{"formula": "ordered SnS0.5Se1.5", "sg": "C2", "xc": "WC", "mean electron effective mass [electron masses]": 0.20}
{"formula": "PdRb2C2", "sg": "P-3m1", "xc": "DFT (r2SCAN)", "mean electron effective mass [electron masses]": 0.45}
{"formula": "TaPb3PO8", "sg": "R3m", "xc": "DFT-LDA", "mean electron effective mass [electron masses]": 0.65}
{"formula": "Ca2H2ClBr", "sg": "P4mm", "xc": "r²SCAN+D3(BJ)", "mean electron effective mass [electron masses]": 0.68}
{"formula": "ordered CdS0.75Te0.25", "sg": "Cm", "xc": "AM05", "mean electron effective mass [electron masses]": 0.10}
{"formula": "cubic CsO4Cl", "case": "+0.5% uniaxial strain along [110]", "xc": "PBE+D3(BJ)", "mean electron effective mass [electron masses]": 0.57}
{"formula": "51R-carborundum", "case": "+1.5% uniaxial strain along [0001], other dimensions held", "xc": "DFT (r2SCAN)", "mean electron effective mass [electron masses]": 0.48, "experiment": "unstrained SiC (6H, P63mc): electron mass = 0.69 m_e"}
{"formula": "InBN2", "sg": "Pmm2", "xc": "optB88-vdW", "mean electron effective mass [electron masses]": 0.40}